Computed values

hafnium niobium tantalum carbide (HfNb₂TaC₄) (Pmmm, no. 47), at the lattice parameters of TiNb₂TaC₄; r2SCAN; resistivity at 300 K: 20 μΩ cm
ordered Ga₀.₂Al₀.₈P₀.₄As₀.₆ (I-4m2, no. 119), +0.75% uniaxial deformation along [110]; PBEsol; lowest optical phonon at the zone centre (negative if imaginary): 71.75 cm⁻¹; mean electronic relative permittivity: 9.541; long-wavelength refractive index (mean over directions): 3.089